{"formula": "Y3Pt2Si2", "sg": "Cmcm", "case": "(021) surface, ending in Y over YSi", "xc": "r2SCAN", "work function Φ [eV]": 2.84}
{"formula": "Rh2Al5", "sg": "P63/mmc", "case": "(10-10) surface, ending in 2 Al over Al", "xc": "r2SCAN", "work function Φ [eV]": 4.09}
{"formula": "Mg2SeS", "sg": "R-3m", "case": "point defect F_Se, in the growth limit that most favours this defect", "xc": "r²SCAN with HSE06 band edges", "ΔH_f (E_F = E_VBM + E_g/2) [eV]": 0.31}
{"formula": "AgInS0.208Se1.792", "sg": "I-42d", "case": "random substitutional alloy", "xc": "r²SCAN+rVV10", "ΔE_mix [meV atom⁻¹]": 0.8, "Ω (regular solution model) [eV per shared site]": 0.018, "crystallographic density D_x [g/cm^3]": 5.66, "departure of the cell volume from Vegard's law (positive if larger) [%]": -0.1}
{"formula": "monoclinic wolframite-type copper(II) tungstate(110) surface", "case": "O termination above O", "xc": "r2SCAN", "sphere-integrated magnetisation of the outermost copper atoms [μ_B]": 0.65}
{"formula": "Zr5SiSb3", "sg": "P6_3/mcm", "case": "isolated Co impurity", "xc": "r2SCAN", "remark": "it replaces Si", "solution energy at the solubility limit [eV]": -0.06, "volume difference relative to the pure host [Å³ per solute atom]": -2.5, "impurity magnetic moment [μ_B]": 1.4}
{"formula": "Sr4RhTaO8", "sg": "Cmmm", "case": "self-trapped hole", "xc": "r2SCAN", "stabilisation energy of the self-trapped state [eV]": 0.44, "level energy relative to the VBM (E − E_VBM) [eV]": 1.13, "strain energy of the distorted lattice [eV]": 0.69, "activation energy for hopping [eV]": 0.23}
{"formula": "Ag2InGaSe4(110) surface", "sg": "I-4", "case": "AgGaSe2 termination above Se, from the bulk band edges", "xc": "r²SCAN+rVV10", "VBM depth below vacuum [eV]": 5.69}